DFT (PBEsol) gives the neutral point defect V_Pd (site 2 of 7) in orthorhombic PtPd14Bi intermetallic (Amm2) (vs. pure elements, 32 atoms/cell) a formation enthalpy of 1.25 eV.
DFT (r2SCAN) predicts that the neutral point defect W_Mo (site 2 of 2) in orthorhombic WMo3Se8 (tungsten molybdenum selenide) (Imm2) (vs. pure elements, 24 atoms/cell) (remark: doubtful: it includes the strain energy of another functional's geometry) has a formation enthalpy of 0.41 eV.
DFT (r2SCAN) gives the neutral point defect V_Mo (next to 3 Mo, 3 Ta and 2 Ti) in trigonal Ti2TaMo3 intermetallic (P3m1) (vs. pure elements, 36 atoms/cell) a formation enthalpy of 3.23 eV.
SevenNet-l3i5 (machine-learned potential) predicts that the neutral point defect V_Ge (site 1 of 2) in tetragonal Y8Ge5S (I-4) (vs. pure elements, 28 atoms/cell) has a formation enthalpy of 2.36 eV.
hybrid DFT (HSE06) predicts that the neutral point defect V_Ta (3-fold site) in monoclinic Ta4IrC2 (tantalum iridium carbide) (P21/m) (vs. pure elements, 28 atoms/cell) (remark: doubtful: it includes the strain energy of another functional's geometry) has a formation enthalpy of 4.19 eV.
vdW-DF-cx gives the neutral point defect V_Ti (6-fold site) in monoclinic Ti10CuSb5 (titanium copper antimonide) (C2) (vs. pure elements, 32 atoms/cell) (remark: doubtful: it includes the strain energy of another functional's geometry) a formation enthalpy of 1.75 eV.
vdW-DF3-opt1 gives the neutral point defect Ni_Se in a sheet of NiSe2 (nickel diselenide) (36-atom host supercell, Se-rich regime) (remark: doubtful: it includes the strain energy of another functional's geometry) a formation enthalpy of 2.14 eV.
r²SCAN+rVV10 predicts that a neutral Co-on-Nb antisite (next to 1 Co and 7 Mo) in Nb6Mo5Co (C2/m) (24-atom cell, from the pure elements) (remark: doubtful: it includes the strain energy of another functional's geometry) has a formation enthalpy of 1.18 eV.
DFT (r2SCAN) gives the neutral point defect V_Ca in cubic CaAuAgIn intermetallic (F-43m) (vs. pure elements, 32 atoms/cell) (remark: doubtful) a formation enthalpy of 0.73 eV.
LAK predicts that the neutral point defect F_i in hexagonal Ge3Si3N8 (P-6) (vs. pure elements, 28 atoms/cell) (remark: doubtful: it includes the strain energy of another functional's geometry) has a formation enthalpy of -0.55 eV.
optB88-vdW gives the neutral point defect Te_Zn in monoclinic K2ZnTe2 (potassium zinc telluride) (C2/c) (vs. pure elements, 30 atoms/cell) (remark: doubtful: it includes the strain energy of another functional's geometry) a formation enthalpy of 2.16 eV.
SOGGA11 gives the neutral point defect N_i in hexagonal Hf4GeC2Bi (P-6m2) (vs. pure elements, 32 atoms/cell) (remark: doubtful: it includes the strain energy of another functional's geometry) a formation enthalpy of -0.38 eV.
vdW-DF2 gives a neutral Ge vacancy (4-fold site) in TiCoGe2 (P4/nmm) (32-atom cell, from the pure elements) (remark: doubtful: it includes the strain energy of another functional's geometry) a formation enthalpy of 0.85 eV.
DFT (LDA) gives a neutral Ge vacancy (site 2 of 4) in Ge4Si11C (Cm) (32-atom cell, from the pure elements) (remark: doubtful: it includes the strain energy of another functional's geometry) a formation enthalpy of 2.76 eV.
PET-OMAD-S (machine-learned potential) gives the neutral point defect V_S (site 2 of 3) in monoclinic Sc8P3S4 (C2/m) (vs. pure elements, 30 atoms/cell) a formation enthalpy of 5.02 eV.
PET-OMAD-S (machine-learned potential) predicts that the neutral point defect V_C in cubic Sc3SiC (Pm-3m) (vs. pure elements, 35 atoms/cell) has a formation enthalpy of 2.29 eV.
DFT (r2SCAN) predicts that the neutral point defect V_Ir in rhombohedral SrIrZnGa intermetallic (R3m) (vs. pure elements, 32 atoms/cell) has a formation enthalpy of 1.37 eV.
hybrid DFT (HSE06) gives the neutral point defect V_Pt in trigonal Pt2Pd7 intermetallic (P-31m) (27-atom host supercell, Pd-rich regime) (remark: doubtful: it includes the strain energy of another functional's geometry) a formation enthalpy of 1.26 eV.
r²SCAN+SOC gives the neutral point defect H_i in cubic TiPtCuAl intermetallic (F-43m) (vs. pure elements, 32 atoms/cell) (remark: doubtful: it includes the strain energy of another functional's geometry) a formation enthalpy of 0.65 eV.
hybrid DFT (HSE06) predicts that the neutral point defect Ni_Al (site 3 of 3) in tetragonal Sc2NiAl8 intermetallic (P4/mmm) (vs. pure elements, 44 atoms/cell) (remark: doubtful: it includes the strain energy of another functional's geometry) has a formation enthalpy of -0.13 eV.
hybrid DFT (HSE06) gives the neutral point defect Pt_i in monoclinic Ag3PtF7 (silver platinum fluoride) (Cm) (vs. pure elements, 33 atoms/cell) (remark: doubtful: it includes the strain energy of another functional's geometry) a formation enthalpy of 2.02 eV.
revTPSS predicts that a neutral Te vacancy in Mg2CdTeO6 (R3) (40-atom cell, from the pure elements) (remark: doubtful: it includes the strain energy of another functional's geometry) has a formation enthalpy of 12.29 eV.
PET-OMat-S (machine-learned potential) gives the neutral point defect Al_Pt in tetragonal CoPt2Al intermetallic (P4/mmm) (vs. pure elements, 32 atoms/cell) a formation enthalpy of -0.49 eV.
r²SCAN+D3(BJ) predicts that the neutral point defect V_Mo in trigonal TiMoS2Se2 (P3m1) (vs. pure elements, 24 atoms/cell) (remark: doubtful: the cell, or its vacuum, may be too small for this result) has a formation enthalpy of 5.60 eV.